Simulation summary

Task: estimate the HSE06 result for As on Si's site next to Si on C's site in 4H-SiC (P63mc) (4H polytype, charge 0, spin 1/2, on the hexagonal site of C and the quasi-cubic site of Si, about Cs symmetry, nucleus: C with 4 Si at 1.89 Å, 3.56 Å from the atom with the most spin, mean of 2 alike) (remark: this charge is never the stable one).
Answer: ¹³C Fermi contact term a 26.6 MHz, axial component b of the carbon-13 hyperfine tensor (A∥ = a + 2b) 0.21 MHz, net unpaired spin inside the atomic Voronoi polyhedron 0.006 electrons, atomic s spin population ρ_s (PAW sphere) 0.004 electrons and N_p↑ − N_p↓ in the atom's PAW sphere 0.001 electrons

Task: estimate the r2SCAN on HSE06 geometries result for O on C's site next to Sn on C's site in C (Fd-3m) (charge +1, spin 1/2, about Cs symmetry, nucleus: C with 4 C at 1.53 to 1.54 Å, 3.7 Å from the atom with the most spin, mean of 2 alike) (remark: in a test radical the isotropic part was over 25% off the all-electron value).
Answer: ¹³C Fermi contact term a 12.2 MHz and axial component b of the carbon-13 hyperfine tensor (A∥ = a + 2b) 1.67 MHz